| Crystal | System | Method | Remark | Co-adsorption energy of both molecules before reaction (negative if bound) [eV] |
|---|---|---|---|---|
| α-quartz SiO2(0001) with 9.7 geminal silanols per nm² | etch step (*O)2Si(OH)2 + HF(g) + NH3(g) → (*O)SiF(OH)2 + *OH + NH3(g) (HF breaking the Si-O back bond, with NH3 as the proton's relay), 1.44 nm² cell | HSE06-D3(BJ)//r²SCAN+rVV10 | not checked against measurements; a proton is already shared or passed in the adsorbed state | -1.33 |